Simulation summary

Formula; Space group; Case; experimental value; Theory; Result
monoclinic GaAgSeTe; Cm, No. 8; -; -; PBEsol+D3(BJ); "average DOS within approximately ±0.2 eV of the Fermi level 0.425 states/eV per atom; average Fermi velocity 6.477 10⁵ m/s"
LiAuCuGa; F-43m; -; -; PBEsol; "average DOS within approximately ±0.2 eV of the Fermi level 0.262 states/eV per atom; average Fermi velocity 11.62 10⁵ m/s"
cubic Nb; Im-3m, No. 229; pressurized to 15 GPa; Nb (bcc, Im-3m) at ambient pressure: melting point = 2468 °C, or 2741 K (polycrystal, reactor grade, unalloyed); PBEsol; "average DOS within approximately ±0.2 eV of the Fermi level 1.378 states/eV per atom; average Fermi velocity 6.073 10⁵ m/s; T_m 3263 K"
cubic AgCd; Pm-3m, No. 221; in the unit cell of MgAg; -; PBE; "average DOS within approximately ±0.2 eV of the Fermi level 0.253 states/eV per atom; average Fermi velocity 14.66 10⁵ m/s; G_H 21.55 GPa; E_VRH 60.05 GPa; elastic stiffness c11 98.63 GPa; elastic stiffness c12 91.54 GPa"
tetragonal Ti5CN4; I4/m, No. 87; in the unit cell of Hf5CN4; -; SCAN; average DOS within approximately ±0.2 eV of the Fermi level 0.420 states/eV per atom
rhombohedral ordered Ge0.2Si0.8C; R3m, No. 160; pressurized to 2.5 GPa; -; LDA; average DOS within approximately ±0.2 eV of the Fermi level 0.159 states/eV per atom
1T-PtSe2; P-3m1; -3% biaxial strain in the (0001) plane, other dimensions held; -; PBE+D3(BJ); "average DOS within approximately ±0.2 eV of the Fermi level 0.252 states/eV per atom; average Fermi velocity 4.954 10⁵ m/s; E(ε) − E(0) 30.24 meV/atom; mean in-plane stress σ_∥ (positive = tensile) -8.575 GPa"
orthorhombic W5Ti2; Fmmm, No. 69; -; -; PBEsol; average DOS within approximately ±0.2 eV of the Fermi level 0.844 states/eV per atom